Crystal	Space group	Case	Functional	Result
SrPbZnReO₆	I-4	-	MS-PBEl	net moment 0.10 μB per atom
PtAuAg₂	P-6m2	-	HSE06	theoretical band gap 0.00 eV
delafossite AgAlO2	R-3m	H substituting for O, 1 in 14	r2SCAN	substitution energy 4.97 eV
GeC	P2/m	sheet, 1 monolayer	OFR2	work function 4.30 eV